Computed values

Task: estimate the LDA result for a neutral As interstitial in In2Al3PAs4 [I-4m2] (30-atom cell, from the pure elements) (remark: doubtful: it includes the strain energy of another functional's geometry).
Answer: defect formation enthalpy ΔH_f 2.44 eV